Calculated properties

| Crystal | Symmetry | Functional | E_f [eV atom⁻¹] |
|---|---|---|---|
| Sn3GePb3 | Cm | PET-OMAD-S (machine-learned potential) | 0.16 |